Calculated properties

1. a-In-Ga-O (cation ratio In:Ga = 1:5), O atom (neighbours Ga at 1.84 Å (which has 4 O), Ga at 1.89 Å (4 O), Ga at 1.95 Å (5 O); 2.71 Å from the defect) at an O vacancy (charge 0; the missing O was bonded to 3 Ga; nearest metals Ga at 1.5 Å, Ga at 1.8 Å, Ga at 2.4 Å, Ga at 2.9 Å and In at 3.6 Å): r2SCAN with a full core hole (remark: such values missed their lab check; a learned potential made the glass) shift of the onset of the O K-edge absorption (relative to the same atom without the defect) 0.10 eV, shift of the centroid of the O K-edge absorption (relative to the same atom without the defect) -0.22 eV